DFT results

We ran r²SCAN+rVV10 on a wurtzite AlN(0001) capacitor with short-circuited Mo(110) electrodes (6 cation planes thick, bcc Mo strained to fit the film, abrupt single-domain model, at the interface that the polarization points toward) (remark: not checked against measurements) and found that its Al(film)–Mo(electrode) contacts per unit interface area is 26.4 per nm², its min. contact length (film Al to electrode Mo) is 2.75 Å and its average Al(film)–Mo(electrode) contact distance is 3.00 Å.